Formula & System & Method & Remark & Arrhenius activation energy at 250 °C, relative to the adsorbed state [eV] & Base-10 logarithm of the unimolecular rate constant from the adsorbed state in s⁻¹ at 250 °C & log k_b (base 10, backward reaction, s⁻¹) at 250 °C & Base-10 logarithm of the per-site forward rate in s⁻¹ at 250 °C, assuming no reverse reaction \\
\hline
methylated amorphous SiO2 (a model of SiOCH), with 2.8 Si-CH3 and 1.4 OH per nm² & reaction O-H* + Ru(tmm)(CO)3 → O-Ru(CO)3(tmm·H)* (Ru(tmm)(CO)3 = tricarbonyl(trimethylenemethane)ruthenium) at a full inhibitor layer of butylphosphonic acid (bound by BuPO3H2 + OH* → PC4H10O3* + H2O; 0.7 per nm²), 1.45 nm² cell, gas at 10 Pa & transition-state theory on HSE06-D3(BJ)//r2SCAN+rVV10 & not checked against measurements; one patch of a glass that a learned potential made; the slab may have a lower form; with estimated vibrations & 1.57 & -2.1 & 3.8 & -10.2 \\